At the r2SCAN+rVV10 level, the etch step (*O)2SiF2 + HF(g) + NH3(g) → (*O)SiF3 + *OH + NH3(g) (HF breaking the Si-O back bond, with NH3 as the proton's relay; once the site has reacted with 1 HF) on (101)-oriented SiO2 in the alpha-cristobalite phase with 4.9 surface F atoms per nm² (1.63 nm² cell) (remark: the saddle covers only a later part of the step; so low a frequency is only rough) shows a lower bound on the transition state's imaginary frequency of 190 cm-1.